Computed values

Crystal	System	Theory	Remark	Result
non-crystalline In–Ga–Zn oxide with [In]:[Ga]:[Zn] = 3:2:1	O atom (neighbours Ga at 1.81 Å (which has 4 O), Zn at 1.92 Å (4 O), In at 2.07 Å (5 O)), pristine, quenched model 2, 1 eV broadening, energies calibrated against the measured ZnO peak	r2SCAN with a full core hole	such values missed their lab check; a learned potential made the glass	oxygen K-edge XAS onset (0.25 Mb cross-section threshold) 532.16 eV; O K-edge XAS intensity-weighted average energy (IWAE, 528–548 eV) 538.90 eV; O K-edge XAS peak position (1st of 3 peaks) 534.9 eV; absorption peak position E_peak at the O K edge (peak 2 of 3) 537.8 eV; O K-edge absorption peak energy (3rd of 3 peaks) 546.7 eV
amorphous ternary oxide containing indium and zinc in a mole ratio of 1 to 2	mean spectrum of 8 random O atoms, pristine, quenched model 6, 1 eV broadening, energies calibrated against the measured ZnO peak	r2SCAN with half a core hole	such values missed their lab check; a learned potential made the glass	oxygen K-edge XAS onset (0.25 Mb cross-section threshold) 531.47 eV; O K-edge XAS intensity-weighted average energy (IWAE, 528–548 eV) 538.57 eV; E_peak of the O K-edge absorption (single peak) 538.0 eV